{"formula": "Ni5Fe3(11-20)", "sg": "R3m, #160", "case": "6.2 Å thick film", "xc": "GGA-PBEsol", "calculated E_gap [eV]": 0.00}
{"formula": "K3InBr4", "sg": "I4/mmm", "case": "(100) surface, 16.3 Å film", "xc": "LDA", "electron affinity (EA) [eV]": 2.31}
{"formula": "VGa4O8", "sg": "C2/m, #12", "case": "Si atom occupying a Ga lattice site (4-fold site), substituted fraction x = 1/8", "xc": "r2SCAN+rVV10", "net spin magnetic moment per cell [Bohr magnetons]": 3, "highest spin moment of any atom [Bohr magnetons]": 1.235}
{"formula": "Al3Ti6C2N", "sg": "P6322, #182", "xc": "r2SCAN+rVV10", "remark": "doubtful: it includes the strain energy of another functional's geometry", "ΔHf [eV per atom]": -1.00}